{"formula": "a-SiO2 with an OH site density of 4.1 sites/nm²", "case": "reaction Mo(CO)6 → Mo(CO)5* + CO at a full inhibitor layer of acetic acid (bound by AcOH + OH* → C2H3O2* + H2O; 3.4 per nm²), less one molecule per cell,, 1.45 nm² surface unit cell", "xc": "r²SCAN+rVV10", "remark": "one patch of a glass that a learned potential made; the slab has a lower form", "r‡(Mo–O) for the reacting atoms [Å]": 2.91, "r‡(Mo–C) for the reacting atoms [Å]": 3.18}
{"formula": "a-Al2O3 with an OH site density of 7.2 sites/nm²", "case": "reaction MoCl5 → MoCl4* + Cl* at a full inhibitor layer of butylsilane (bound by SiH3(nBu) + H* → SiC4H11* + H2; 2.7 per nm²), 1.11 nm² surface unit cell", "xc": "r²SCAN+rVV10", "remark": "an unconfirmed saddle; one patch of a glass that a learned potential made; the slab has a lower form", "r‡(Mo–O) for the reacting atoms [Å]": 2.08, "r‡(Cl–Al) for the reacting atoms [Å]": 2.50, "r‡(Mo–Cl) for the reacting atoms [Å]": 2.50, "r‡(O–Al) for the reacting atoms [Å]": 2.60}